Computed values

tetragonal GeSi$_{5}$N$_{8}$ in I$\bar{4}$, no. 82, neutral missing Si atom (v$_{Si}$) (site 2 of 2), simulation box of 28 atoms by DFT (LDA) → M$_{tot}$ per cell 4 μ_B, largest atomic spin magnetic moment 0.414 μ_B
trigonal Au$_{5}$CuSn$_{6}$ in P$\bar{3}$m1, no. 164, (10$\bar{1}$0) slab, slab thickness = 3.7 Å by PBE+D3(BJ) (remark: doubtful: it includes the strain energy of another functional's geometry) → surface energy σ 0.87 J m-2
hexagonal SiGe in P6$_{3}$mc, no. 186, (10$\bar{1}$0) slab, d$_{slab}$ = 13.6 Å, hydrogen termination by DFT (r2SCAN) → surface energy referenced to the bulk and molecular H$_{2}$ 0.214 J m-2
FeTi in Pm-3m by EAM (force field) → B$_{0}$ 141 GPa